DFT results

Crystal, Symmetry, Case, Theory, Remark, Isotropic component of the ¹⁷⁷Hf hyperfine tensor [MHz], Dipolar ¹⁷⁷Hf hyperfine coupling constant T (A∥ = a_iso + 2T) [MHz]
monoclinic HfO2, "P2_1/c, no. 14", "nearest-neighbor S_{O}–C_{O} pair, charge +1, spin 1/2, on the O site with 3 Hf at a mean 2.08 Å and the O site with 3 Hf at a mean 2.08 Å, about C1 symmetry, nucleus: Hf with 6 O at 2.03 to 2.27 Å, 1 C at 2.25 Å and 1 S at 3.22 Å, 2.25 Å from the atom with the most spin", DFT-HSE06, the isotropic part lacks core polarization, 18.0, 3.13
zircon-type HfSiO4, -, "nearest-neighbor Si_{Hf}–Al_{Si} pair, charge -2, spin 1/2, about C1 symmetry, nucleus: Hf with 8 O at 2.07 to 2.25 Å, 3.15 Å from the atom with the most spin", PBEsol on HSE06 geometries, the isotropic part lacks core polarization, 6.18, 0.32
HfZrO4, Pc, "La on Hf's site next to La on Zr's site, polar orthorhombic phase, Hf and Zr in alternate (001) planes, charge -1, spin 1/2, about C1 symmetry, nucleus: Hf with 7 O at 2.11 to 2.15 Å, 2.14 Å from the atom with the most spin", DD-PBE0 on HSE06 geometries, this charge is never the stable one; the defect's images may have set the spin's place; the isotropic part lacks core polarization, -14.9, -0.45